Computed values

1. BiFeO4 (Pmc21): r²SCAN+U bulk modulus B 66 GPa
2. CoPt4 (I4/mmm): DFT (PBEsol) bulk modulus B 274 GPa
3. HfGe8Si3Se24 (P1): r²SCAN+rVV10 bulk modulus B 23 GPa
4. InGa3N4 (I-42m): r²SCAN+rVV10 bulk modulus B 184 GPa
5. Ti2AuN (P4/nmm): DFT (r2SCAN) bulk modulus B 178 GPa
6. Y2ZrC2 (P-3m1): r²SCAN+rVV10 bulk modulus B 93 GPa
7. Sr2Bi3FeO12 (P-31m): DFT (r2SCAN) bulk modulus B 87 GPa
8. LiScSi (F-43m): DFT (r2SCAN) bulk modulus B 57 GPa